RaCu2O2 (I41/amd); DFT-r2SCAN; hole mass (in the ab plane): 3.3 m_e; hole mass (along c): 0.56 m_e
NaBiCu2O4 (P4/nmm); DFT-r2SCAN; hole mass (in the ab plane): 0.48 m_e
Rb3Tm2ScTe6 (C2/m); r2SCAN+rVV10; hole mass (along a): 0.35 m_e; hole mass (along b): 0.35 m_e; hole mass (normal to the ab plane): 2.8 m_e
Cs6AuH5 (C2/m); r2SCAN+rVV10; hole mass (at 5° from the normal to the ab plane): 0.77 m_e; hole mass (along b): 0.80 m_e; hole mass (at 5° from a): 0.81 m_e
K3Cu3As2 (R-3m); DFT-r2SCAN; hole mass (in the ab plane): 1.0 m_e; hole mass (along c): 3.3 m_e
Sr3CaN2I2 (Cm); r2SCAN+rVV10; hole mass (along b): 9.8 m_e; hole mass (at 4° from c): 18 m_e
CoMnGaO4 (P4122); r2SCAN+U; hole mass (in the ab plane): 4.8 m_e; hole mass (along c): 20 m_e
CmZn3As3 (R-3); DFT-r2SCAN; hole mass (in the ab plane): 0.39 m_e; hole mass (along c): 0.60 m_e
C10H12N4O5S2Zn (C2/c); r2SCAN+rVV10; hole mass (along a): 5.1 m_e; hole mass (normal to the ab plane): 30 m_e; hole mass (along b): 40 m_e
chalcopyrite MgSiP2; DFT-r2SCAN; hole mass (in the ab plane): 0.66 m_e; hole mass (along c): 0.40 m_e
BaAg2NiF6 (P21/c); r2SCAN+U; hole mass (along b): 3.4 m_e; hole mass (at 19° from a): 6.5 m_e; hole mass (at 19° from the normal to the ab plane): 33 m_e
FrAcS2 (R-3m); r2SCAN+rVV10; hole mass (in the ab plane): 1.6 m_e; hole mass (along c): 1.7 m_e
DyPaSe4 (C2/m); r2SCAN+rVV10; hole mass (at 5° from the normal to the ab plane): 0.40 m_e; hole mass (along b): 0.63 m_e; hole mass (at 5° from a): 1.9 m_e
NaSrB5O9 (P21/c); DFT-r2SCAN; hole mass (at 8° from the normal to the bc plane): 11 m_e; hole mass (along b): 13 m_e; hole mass (at 8° from c): 21 m_e
InMoO4 (C2/c); r2SCAN+U; hole mass (normal to the ab plane): 2.2 m_e; hole mass (along a): 3.6 m_e
K5PtO2Te (P4/mmm); r2SCAN+rVV10; hole mass (in the ab plane): 8.2 m_e